Computed values

Calculations on holes in CuAlGeS4 (I-4) with r2SCAN+SOC yield a peak thermoelectric power factor per relaxation time at 300 K of 36 ×10¹⁰ W/(m K² s), a peak thermoelectric power factor per relaxation time at 600 K of 38 ×10¹⁰ W/(m K² s) and a peak thermoelectric power factor per relaxation time at 900 K of 37 ×10¹⁰ W/(m K² s).
Calculations on mobile electrons in RuTaP (Pnma) with r2SCAN+SOC (remark: The undoped crystal's own electrons and holes change the coefficient by 10 μV/K or more up to 10²¹ per cm³ at 300 K, up to 10²¹ at 600 K and up to 10²¹ at 900 K, and the second set's often at heavier doping and lower temperature too. Those values hang on the overlap, and on giving electrons and holes the same relaxation time. r2SCAN can close a real gap. HSE06 gives these bands no gap) yield a peak thermoelectric power factor per relaxation time at 300 K of 0.026 ×10¹⁰ W/(m K² s), a peak thermoelectric power factor per relaxation time at 600 K of 0.31 ×10¹⁰ W/(m K² s) and a peak thermoelectric power factor per relaxation time at 900 K of 0.79 ×10¹⁰ W/(m K² s).
With HSE06+SOC, we obtain for electrons in La2Ta2O7F2 (C2/m) a peak thermoelectric power factor per relaxation time at 300 K of 14 ×10¹⁰ W/(m K² s), a peak thermoelectric power factor per relaxation time at 600 K of 25 ×10¹⁰ W/(m K² s) and a peak thermoelectric power factor per relaxation time at 900 K of 32 ×10¹⁰ W/(m K² s).
Calculations on holes in the valence band of SnZnAg2Te3S (Cm) with r2SCAN+SOC (remark: The undoped crystal's own electrons and holes change the coefficient by 10 μV/K or more up to 10¹⁹ per cm³ at 300 K, up to 10²⁰ at 600 K and up to 10²⁰ at 900 K, and the second set's often at heavier doping and lower temperature too. Those values, of which some even have their sign reversed, hang on the gap, and on giving electrons and holes the same relaxation time. r2SCAN usually makes a gap too narrow. HSE06 gives these bands a gap of 0.39 eV) yield a largest ratio of power factor to scattering time at 300 K with a thermopower of at least 100 μV/K in magnitude of 11 ×10¹⁰ W/(m K² s).
With r2SCAN+SOC, we obtain for mobile electrons in Ag2GeTe2Se (Cmc21) (remark: The undoped crystal's own electrons and holes change the coefficient by 10 μV/K or more up to 10¹⁹ per cm³ at 600 K and up to 10²⁰ at 900 K, and the second set's often at heavier doping and lower temperature too. Those values hang on the gap, and on giving electrons and holes the same relaxation time. r2SCAN usually makes a gap too narrow. HSE06 gives these bands a gap of 0.53 eV) a peak thermoelectric power factor per relaxation time at 300 K of 7.5 ×10¹⁰ W/(m K² s), a peak thermoelectric power factor per relaxation time at 600 K of 16 ×10¹⁰ W/(m K² s) and a peak thermoelectric power factor per relaxation time at 900 K of 21 ×10¹⁰ W/(m K² s).
With HSE06+SOC, we obtain for electrons in ScCuGe (P-62m) a peak thermoelectric power factor per relaxation time at 300 K of 1.6 ×10¹⁰ W/(m K² s), a peak thermoelectric power factor per relaxation time at 600 K of 3.1 ×10¹⁰ W/(m K² s) and a peak thermoelectric power factor per relaxation time at 900 K of 3.1 ×10¹⁰ W/(m K² s).
With r2SCAN+SOC, we obtain for mobile electrons in Ca2SrPN (P4/mmm) (remark: The undoped crystal's own electrons and holes change the coefficient by 10 μV/K or more up to 10¹⁸ per cm³ at 900 K, and the second set's often at heavier doping and lower temperature too. Those values hang on the gap, and on giving electrons and holes the same relaxation time. r2SCAN usually makes a gap too narrow. HSE06 gives these bands a gap of 1.17 eV) a peak thermoelectric power factor per relaxation time at 300 K of 3.4 ×10¹⁰ W/(m K² s), a peak thermoelectric power factor per relaxation time at 600 K of 12 ×10¹⁰ W/(m K² s) and a peak thermoelectric power factor per relaxation time at 900 K of 24 ×10¹⁰ W/(m K² s).
Calculations on holes in the valence band of V2PbO6 (C2/m) with r2SCAN+SOC yield a peak thermoelectric power factor per relaxation time at 300 K of 9.3 ×10¹⁰ W/(m K² s), a peak thermoelectric power factor per relaxation time at 600 K of 15 ×10¹⁰ W/(m K² s) and a peak thermoelectric power factor per relaxation time at 900 K of 19 ×10¹⁰ W/(m K² s).
With r2SCAN+SOC, we obtain for holes in the valence band of KBe2BO3F2 (R32) a peak thermoelectric power factor per relaxation time at 300 K of 15 ×10¹⁰ W/(m K² s), a peak thermoelectric power factor per relaxation time at 600 K of 23 ×10¹⁰ W/(m K² s) and a peak thermoelectric power factor per relaxation time at 900 K of 26 ×10¹⁰ W/(m K² s).
With HSE06+SOC, we obtain for electrons in GaAlP2 (R3m) a largest ratio of power factor to scattering time at 600 K with a thermopower of at least 100 μV/K in magnitude of 32 ×10¹⁰ W/(m K² s).
Calculations on mobile electrons in CuGe2P3 (Cc) with HSE06+SOC yield a peak thermoelectric power factor per relaxation time at 300 K of 9.5 ×10¹⁰ W/(m K² s), a peak thermoelectric power factor per relaxation time at 600 K of 37 ×10¹⁰ W/(m K² s) and a peak thermoelectric power factor per relaxation time at 900 K of 73 ×10¹⁰ W/(m K² s).
With HSE06+SOC, we obtain for mobile electrons in TlRb3O3 (P21/c) a peak thermoelectric power factor per relaxation time at 300 K of 2.8 ×10¹⁰ W/(m K² s), a peak thermoelectric power factor per relaxation time at 600 K of 7.6 ×10¹⁰ W/(m K² s) and a peak thermoelectric power factor per relaxation time at 900 K of 13 ×10¹⁰ W/(m K² s).